First-principles data

PBEsol+SOC gives the niobium chromium aluminum carbide NbCr3Al2C2 in P3m1 (remark: doubtful: the average over energy may be far from the value at the Fermi level itself, and can even change the other way) a mean density of states in a window of roughly ±0.2 eV centred on EF of 0.730 states/eV per atom. LDA (VWN) predicts that Cu2ZnGeSTe3 in Amm2 (at 6 GPa) has a mean density of states in a window of roughly ±0.4 eV centred on EF of 0.296 states/eV per atom. PET-MAD-S 1.6 (machine-learned potential) gives Ga4In3P5As2 in R3m (+3% biaxial strain in the (0001) plane) an elastic strain energy of 18.07 meV per atom and a mean in-plane stress σ∥ (positive = tensile) of 3.970 GPa. MACE-MPA-0 (machine-learned potential) gives Pb3Sn2SSe4 in R3m (-4.5% biaxial strain in the (0001) plane, other dimensions held) an elastic strain energy of 39.95 meV per atom and a mean in-plane stress σ∥ (positive = tensile) of -5.490 GPa.